DFT results

Task: estimate the r2SCAN meta-GGA result for Y3PdZn2 (P4/mmm) (-1.2% uniaxial strain along [001]).
Answer: atomic volume 22.1 Å^3/atom

Q: What does SCAN+rVV10 give for orthorhombic YZrNO$_{2}$ (I2$_{1}$2$_{1}$2$_{1}$) (at 4 GPa)?
A: The calculated minimum direct band gap is 3.206 eV.

Q: What does rVV10 give for monoclinic C$_{6}$H$_{9}$N$_{3}$S$_{2}$ (P2$_{1}$) ((001)-plane biaxial strain: -3%)?
A: The E$_{strain}$ is 1.258 meV atom⁻¹ and the average of the two in-plane principal stresses (tension taken as positive) is -0.717 GPa.

Task: estimate the r2SCAN meta-GGA result for Ca2CoCuO4 (Immm) (Immm order with 50% unlike pairs).
Answer: mass density 4.559 g/cc, mean distance to the closest neighbouring atom 2.002 Å, unit cell dimension a 6.317 Å, b 6.623 Å and c lattice constant 9.283 Å